Computed values

Within r2SCAN+rVV10, RbCuSb$_2$Te$_4$ (No. 63) is found to have a modulus of rigidity (G) of 14 GPa and a Young's modulus E of 36 GPa.
Within r2SCAN+rVV10, Cs$_3$Ag$_3$P$_2$ (No. 166) is found to have a modulus of rigidity (G) of 9 GPa and a Young's modulus E of 25 GPa.
BaPdS2 (Cmcm) was studied in r2SCAN, where its modulus of rigidity (G) equals 19 GPa and its Young's modulus E equals 50 GPa.
Within r2SCAN, PdF$_3$ (No. 148) is found to have a modulus of rigidity (G) of 25 GPa and a Young's modulus E of 63 GPa.
ReAsTe (No. 31) (no spin) was studied in r2SCAN, where its modulus of rigidity (G) equals 106 GPa and its Young's modulus E equals 254 GPa.
Within r2SCAN+rVV10, LiCu3Br3Cl (R3m) is found to have a modulus of rigidity (G) of 9 GPa and a Young's modulus E of 26 GPa.
Zr$_2$TiO$_3$ (No. 189) was studied in r2SCAN+U, where its modulus of rigidity (G) equals 127 GPa and its Young's modulus E equals 318 GPa.
Within r2SCAN, URu₃B₂ (P6/mmm) is found to have a modulus of rigidity (G) of 143 GPa and a Young's modulus E of 362 GPa.
Within r2SCAN, NbVSi (No. 62) is found to have a modulus of rigidity (G) of 124 GPa and a Young's modulus E of 311 GPa.
Cs$_2$TlBiCl$_6$ (No. 14) was studied in r2SCAN+rVV10, where its modulus of rigidity (G) equals 6 GPa and its Young's modulus E equals 15 GPa.
TiAuAl (No. 216) was studied in r2SCAN, where its modulus of rigidity (G) equals 61 GPa and its Young's modulus E equals 159 GPa.
Within r2SCAN, GdCo$_3$NiB$_4$ (No. 31) is found to have a modulus of rigidity (G) of 104 GPa and a Young's modulus E of 271 GPa.